First-principles data

compound; symmetry; method; density of states within about 0.4 eV of the Fermi energy [states/eV per atom]
SrCu2O3; Cmmm; r2SCAN; 0.305